Within r2SCAN+rVV10, Hf(NEtMe)4 adsorbed on α-quartz SiO2(0001) with 9.7 geminal silanols per nm² (associative (non-dissociative) adsorption at 0.70 nm⁻²) (remark: at best metastable, as a reacted form is lower in r2SCAN+rVV10) is found to have a shortest non-bonded adsorbate Hf to surface O distance of 3.64 Å and a largest Δr(Hf–N) upon adsorption of 0.011 Å.